Formula, Symmetry, Case, Theory, Remark, Result
zinc blende AlN doped with 50% Cr on the cation sites, -, "no applied stress, one SQS realization with cell contents Al24Cr24N48", r2SCAN+rVV10, an electronic state is unsure, "effective coordination number of Al 4.0; d_mean(Al), bond length 1.886 Å; effective coordination number of Cr 4.0; d_mean(Cr), bond length 1.937 Å; effective coordination number of N 4.0; d_mean(N), bond length 1.909 Å"
(101) surface of α-cristobalite SiO2 with a surface NH2 density of 4.9 nm⁻², -, "reaction N-H* + AlCl3 → N-AlCl2* + HCl (first ligand exchange), lateral cell area of 1.63 nm²", ωB97M-V//r2SCAN+rVV10 with a CCSD(T) cluster correction, "r2SCAN+rVV10 missed its lab check on barriers; a higher saddle may lie on the way; the surface is metastable, as it has a lower form", "activation energy from the adsorbed state 1.22 eV; ΔETS with reactants at infinite separation as reference -1.08 eV; Ea,rev (from adsorbed products) 0.23 eV; effective energy barrier including the desorption step (largest climb from any state to any later state) 1.37 eV"
2H-molybdenum disulfide, -, Rh(Mo) defect, DD-RSH-CAM, -, q_max (stable charge states) 1 e
a-In-Ga-Zn-O (In:Ga:Zn = 1:1:4) containing an H_i defect, -, "156-atom model no. 1, EF = E_CBM, chemical potential from ½H2", HISS, "a learned potential made the glass; the activation energy is too high, to judge by measurements; the highest saddle's energy is only estimated", "formation energy of the most stable site plus percolation barrier for migration, charge +1 0.70 eV"
dissociation of adsorbed Mo(PF) into Mo* and PF* on Mo(110), -, -, r2SCAN+rVV10//rev-vdW-DF2, this method puts whole depositions too far uphill, "surface reaction energy ΔE, each adsorbate in its own cell -0.03 eV"
interstitial H at the coincidence interface of Al3Sc(111) with Si-terminated 3C-SiC(111), -, "1 solute per 1.16 nm², 4:13 surface unit cell match, twist angle 13.9°, SiC strain 4.1% and 4.1%", r2SCAN, "this method missed its lab check; an idealized interface, with no sites tried inside the SiC; the conductor would break within itself first; includes a transfer of charge that parted faces wouldn't have", "Rice-Wang ΔW_sep per solute, solute retained on the cleaved SiC surface (< 0 embrittling) -1.30 eV; areal change in work of separation caused by the solute (negative if embrittling), solute on the SiC fracture surface -0.18 J/m^2"
the gas-phase reaction Ge(NMe2)2(OH)2 → Ge(NMe2)(OH)2 + NMe2, -, -, ωB97M(2)//PBE0-D3(BJ), not checked against measurements, reaction enthalpy for bond cleavage at 298 K 316.0 kJ mol⁻¹
isolated system of one neutral indium atom and one neutral tin atom, -, "lowest-energy state found, separate α and β spatial orbitals", scalar-relativistic LDA, unlike r2SCAN's, Nα − Nβ at R = 0.5 Å 3; Nα − Nβ at R = 2.2 Å 1
amorphous InGaZnO4 (cooled at 3 K/ps), -, "O atom (neighbours Ga at 1.82 Å (which has 4 O), Zn at 2.04 Å (4 O), In at 2.15 Å (5 O); 4.0 Å from the defect) at an O vacancy (charge 0; the missing O was bonded to 2 In and 1 Zn; nearest metals Zn at 1.6 Å, In at 1.9 Å, In at 1.9 Å, Ga at 3.3 Å and Zn at 3.6 Å)", HSE06 on r2SCAN geometries, such values missed their lab check; a learned potential made the glass, ¹⁷O quadrupole coupling C_Q (eQV_zz/h) 3.87 MHz; electric field gradient asymmetry parameter 0.64
reaction (EtCp)* → cyclo[C(CHCH3)CHCHCHCH]* + H* on Si-terminated CoSi2(111), -, -, r2SCAN+rVV10//rev-vdW-DF2, not checked against measurements, "surface reaction energy ΔE, each adsorbate in its own cell -0.17 eV"
the reaction Ti(CH3CH(CH3)O)2(NH3)* → Ti(CH3CH(CH3)O)(NH3)* + CH3CH(CH3)O* on N/Ti-terminated TiN(100), -, -, harmonic transition-state theory on r2SCAN+rVV10//rev-vdW-DF2, the same calculation in rev-vdW-DF2 missed its lab check on barriers, "200 °C forward rate constant, log10(k/s⁻¹) -3.5; 300 °C forward rate constant, log10(k/s⁻¹) -0.8; 400 °C forward rate constant, log10(k/s⁻¹) 1.1; log10 of the reverse rate constant in s⁻¹ at 300 °C, per site at unit coverages 11.4"
CH3OH adsorbed on Si-terminated hexagonal MoSi2(10-11), -, -, optB88-vdW//rev-vdW-DF2, the same calculation in rev-vdW-DF2 missed its lab check, "adsorption energy E_ads (negative = bound) -0.63 eV; formation energy E_f with respect to gaseous CH4, H2O and H2 0.52 eV"
amorphous In-Ga-Zn oxide (In:Ga:Zn = 1:1:2), -, "Zn atom (with a share of the trapped electrons; neighbours O at 1.97, 2.00 and 2.01 Å; nearest metal In at 2.53 Å; 2.34 Å from the defect) at an O vacancy holding one H (charge -1; as H on metal; the missing O was bonded to 1 In, 1 Ga and 2 Zn; nearest metals Zn at 2.1 Å, In at 2.3 Å, Zn at 2.3 Å, Ga at 2.5 Å and Ga at 3.4 Å)", HSE06 on r2SCAN geometries, "such values missed their lab check; a learned potential made the glass; metals trap two of the electrons, and in HSE06 such forms are almost never as stable as charge +1; includes a lasting rearrangement of the glass", C_Q(⁶⁷Zn) 18.4 MHz; electric field gradient asymmetry parameter 0.33
amorphous phase of In-Ga-Zn-O with 1:3:6 cation stoichiometry, -, "O atom (bonded to 1 In, 1 Ga and 1 Zn; 2.75 Å from the defect) at interstitial H (charge -1; as H on metal; nearest metals Ga at 1.6 Å, In at 2.4 Å, Zn at 2.9 Å, Ga at 2.9 Å and Ga at 3.0 Å)", HSE06 on r2SCAN geometries, such values missed their lab check; a learned potential made the glass; usually not the lowest form at this charge, ¹⁷O quadrupole coupling C_Q (eQV_zz/h) 5.43 MHz
substitutional Si on Ni sites at the Σ11 (113)[1-10] symmetric tilt grain boundary of fluorite-type NiSi2, -, "substituting on the most open Ni site, one antisite atom per 0.72 nm²", r2SCAN, not checked against measurements, E_seg relative to a substitutional site in bulk NiSi2 (negative if bound) -0.32 eV
solute H at the coherent Ir(111)/Ru(0001) heterointerface, -, "1 solute per 0.77 nm², 1:1 surface unit cell match, twist angle 0°, Ru strain 0.5% and 0.5%", PBEsol, "the same calculation in r2SCAN missed its lab check; an idealized interface, with no sites tried inside the Ru; the conductor would break within itself first", "ΔW_sep per solute atom (Rice-Wang), solute on the Ir fracture surface, negative for embrittlement -1.09 eV"
surface reaction H2(ads) + Cl(ads) → HCl(ads) + H(ads) on Rh(111) bearing 4.0 preadsorbed Cl per nm², -, lateral cell area: 1.01 nm², rev-vdW-DF2, "this method missed its lab check on clean surfaces' barriers; an adsorbed state may be short-lived; a stray imaginary mode, so a lower structure may lie near; DFT didn't follow the whole path; the top lies below the separated reactants or products", activation energy of the reverse reaction from the separately adsorbed products -0.23 eV
short-circuited Mo(110)/Hf0.5Zr0.5O2(001)/Mo(110) capacitor with a polar Pca2_1 film, -, "8 cation planes thick, ordered alloy, at -1% biaxial strain, bcc Mo strained to fit the film, abrupt single-domain model, polarization counted from cubic fluorite, at the interface that the polarization points away from", r2SCAN+rVV10, not checked against measurements, "interplanar distance from the film's interfacial cation layer to the nearest electrode plane 2.80 Å; buckling of the first electrode layer 0.31 Å; QTAIM charge per unit area on the closer half of the electrode 3.00 e/nm²; avg. Bader charge, outermost film O -1.24 e; largest outward offset of the film's O from its terminal cation layer 1.36 Å"
clean Ru(0001), -, "band of the C-H stretch of CH3 bonded to Ru and Si (the highest in wavenumber of 3 such; 2 modes per cell) at the reacting site before the step Cl* + SiMe3* → SiMe3Cl (earlier: SiMe3Cl dissociates at its bond to Cl), A_cell = 1.0 nm²", r2SCAN+rVV10, -, "average length of the stretching bonds 1.094 Å; interatomic force constant along the bond axis, from the Cartesian Hessian 30.2 eV/Å²"
single Cl atom bound to the Co/Si-terminated CoSi(100) slab already carrying 15.4 extra Si adatoms per nm², -, lateral cell area: 1.17 nm², rev-vdW-DF2, "the surface itself rearranges; the layer rearranges into a higher form than its reference, and a lower one may exist", shortest adsorbate-to-substrate Cl–Si bond distance 2.09 Å
monoclinic HfO2, P21/c, "interstitial Mo, charge -1, spin 1/2, about C1 symmetry, nucleus: O with 4 Hf at 2.16 to 2.25 Å, 3.04 Å from the atom with the most spin", HSE06, -, smallest-magnitude principal value of the ¹⁷O hyperfine tensor -25.8 MHz; ¹⁷O A-tensor eigenvalue of intermediate magnitude -25.8 MHz; principal component of A(¹⁷O) with the largest absolute value -38.6 MHz; core-polarization contribution to the ¹⁷O isotropic hyperfine coupling constant 2.94 MHz
"wurtzite AlN alloyed with In at 16.7% of cation sites, where In-containing and In-free basal cation planes alternate", -, "fully relaxed Al40In8N48 supercell, single-domain", PBEsol, not checked against measurements, "e33 1.36 C/m²; e31 -0.60 C/m²; e15 -0.38 C/m²; e31,eff of a substrate-clamped thin film -1.01 C/m²"
"dimerized (100) face of Si0.5Ge0.5 (2×1 reconstruction, every dimer atom singly Cl-terminated)", -, "reaction B2H6 → B2H5* + H*, slab cell with a surface area of 1.22 nm²", rev-vdW-DF2//r2SCAN+rVV10, r2SCAN+rVV10 missed its lab check on barriers; a lower path may exist; one random arrangement of the alloy, activation barrier from the adsorbed state 1.88 eV; ΔE‡ relative to the separated reactants 1.70 eV
c-silicon, -, "As(i) defect, lowest-energy structure taken separately for each charge", HSE06, -, "lowest diagonal component of the elastic dipole tensor in its principal axes, for charge state +1 and a Fermi level at the valence band edge (positive if it swells the crystal) 10.3 eV; elastic dipole P_mid (intermediate eigenvalue, positive for outward expansion of the crystal), charge +1, EF = VBM 10.7 eV; largest principal value of the elastic dipole tensor in charge state +1 with the Fermi level at the VBM (positive for lattice expansion) 21.1 eV"